Simulation summary

Experimentally, Fe on GaAs has a Schottky barrier for electrons of 0.83 eV (film, 1e+16 carriers per cm³, MOCVD-grown GaAs, metal deposited in UHV, I-V) and a Schottky barrier for holes of 0.6 eV (single crystal, (100) face, p-type, I-V). r2SCAN with HSE06 band edges gives Fe on GaAs(001) (remark: this method failed a lab check: a barrier's change between two contacts on one III–V crystal; this method failed a lab check: a barrier's change between two nitrides or other such compounds on Si or Ge) an n-type SBH of 0.58 eV and a p-type SBH of 0.65 eV. r2SCAN with HSE06 band edges gives V2C on diamond(001) (remark: this method failed its lab check) an n-type SBH of 3.93 eV and a p-type SBH of 1.37 eV. r2SCAN with HSE06 band edges gives a ZrRu contact to 4H-SiC(000$\bar{1}$) (remark: this method failed its lab check) an n-type SBH of 1.77 eV and a p-type SBH of 1.37 eV. r2SCAN+rVV10 with HSE06 band edges gives WC(10$\bar{1}$0)/Zn$_{2}$SnO$_{4}$(010) [spinel (110)] (remark: this method failed a lab check: a barrier's change between two metals on one substrate) an n-type SBH of 0.05 eV and a p-type SBH of 2.77 eV. r2SCAN with HSE06 band edges predicts that Zr2Ga on AlGaN2(10-10) (remark: this method failed its lab check) has an n-type SBH of 1.51 eV and a p-type SBH of 2.67 eV. r2SCAN+rVV10 with HSE06 band edges predicts that fcc Co(111)/In$_{2}$Ge$_{2}$O$_{7}$(010) (remark: this method failed a lab check: a barrier's change between two metals on one substrate) has an n-type SBH of 0.45 eV and a p-type SBH of 3.43 eV. r2SCAN+rVV10 with HSE06 band edges predicts that PdGe(111)/KCuO$_{2}$(010) (remark: this method failed a lab check: a barrier's change between two metals on one substrate) has an n-type SBH of 0.68 eV and a p-type SBH of 2.26 eV. r2SCAN+rVV10 with HSE06 band edges predicts that Rh(001) on AlF$_{3}$(11$\bar{2}$0) has an n-type SBH of 3.34 eV. r2SCAN+rVV10 with HSE06 band edges gives TaAs(001)/BaCu$_{2}$O$_{2}$(001) (remark: this method failed a lab check: a barrier's change between two metals on one substrate) an n-type SBH of 0.44 eV and a p-type SBH of 2.14 eV. r2SCAN with HSE06 band edges predicts that a ScPd$_{2}$Ga contact to 6H-SiC(0001) (remark: this method failed its lab check) has an n-type SBH of 1.42 eV and a p-type SBH of 1.49 eV. r2SCAN with HSE06 band edges predicts that an OsO$_{2}$ contact to Ge(110) (remark: this method failed its lab check) has an n-type SBH of 0.12 eV and a p-type SBH of 0.53 eV. r2SCAN with HSE06 band edges gives ScCo on α-Ga2O3(0001) (remark: this method failed its lab check) an n-type SBH of -0.14 eV and a p-type SBH of 4.77 eV. r2SCAN+rVV10 with HSE06 band edges predicts that TiC(100)/monoclinic HfZrO$_{4}$(001) [ferroelectric hafnia (100)] (remark: this method failed a lab check: a barrier's change between two metals on one substrate) has an n-type SBH of 2.59 eV and a p-type SBH of 3.13 eV. r2SCAN+rVV10 with HSE06 band edges gives I41md TaAs(001) on P42/mnm SnO2(100) (remark: this method failed a lab check: a barrier's change between two metals on one substrate) an n-type SBH of -0.46 eV and a p-type SBH of 3.32 eV. r²SCAN gives Si→B substitution at the PtSi(001)/Si(001) junction interface (0.84×10¹⁴ per cm²) (remark: another sort of site lies lower; the Fermi level reaches a band edge; an idealized interface; this method failed its lab check) an n-type SBH of 0.76 eV and a φ$_{B}$,p of 0.02 eV. r2SCAN+rVV10 with HSE06 band edges gives P42/mnm TaO2(110) on F-43m InP(110) (remark: this method failed a lab check: a barrier's change between two metals on one substrate) an n-type SBH of 0.17 eV and a p-type SBH of 1.21 eV. r2SCAN with HSE06 band edges predicts that Nb on AlGaN2(10-10) (remark: this method failed its lab check) has an n-type SBH of 1.69 eV and a p-type SBH of 2.49 eV. r2SCAN with HSE06 band edges predicts that a ReO$_{3}$ contact to AlN(0001) (remark: this method failed its lab check) has an n-type SBH of 2.78 eV and a p-type SBH of 2.82 eV. r2SCAN+rVV10 with HSE06 band edges gives Pm-3m ErMg(100) on R-3m RbNdO2(10-14) (remark: this method failed a lab check: a barrier's change between two metals on one substrate; 4f levels left out) an n-type SBH of 0.39 eV and a p-type SBH of 4.40 eV. r2SCAN with HSE06 band edges gives PtGe on 6H-SiC(000-1) (remark: this method failed its lab check) an n-type SBH of 1.20 eV and a p-type SBH of 1.71 eV. r²SCAN predicts that Sb in place of Si at the interface of NiSi(212) on Si(001) (1.69×10¹⁴ per cm²) (remark: a lone dopant may differ; an idealized interface; this method failed its lab check) has an n-type SBH of 0.40 eV and a φ$_{B}$,p of 0.38 eV. r2SCAN with HSE06 band edges predicts that a Ca contact to BAs(001) (remark: this method failed a lab check: a barrier's change between two contacts on one III–V crystal; this method failed a lab check: a barrier's change between two nitrides or other such compounds on Si or Ge) has an n-type SBH of 1.17 eV and a p-type SBH of 0.59 eV. r2SCAN with HSE06 band edges gives a ScGa contact to 4H-SiC(0001) (remark: this method failed its lab check) an n-type SBH of 1.38 eV and a p-type SBH of 1.76 eV. As measured, W on GaN has a Schottky barrier for electrons of 0.8 eV. r2SCAN+rVV10 with HSE06 band edges gives W(110) on GaN(11$\bar{2}$0) an n-type SBH of 1.06 eV.